First-principles data

formula	symmetry	case	method	remark	result
FeMnPdNi	Pmmm	-	LAK	doubtful: it includes the strain energy of another functional's geometry	energy of formation -0.07 eV per atom
CoNiCu2	P2/c	SL with (m, n) = (2, 2)	EAM (force field)	-	shear modulus (Hill average) 60.03 GPa; Young's modulus (Hill average) 157.7 GPa